Crystal & Symmetry & System & Theory & Remark & Surface energy [J m⁻²] \\
\hline
AuAgK$_2$Te$_2$ (11-20) surface & P-6m2 & 7.0 Å thick & WC & doubtful: it includes the strain energy of another functional's geometry & 0.41 \\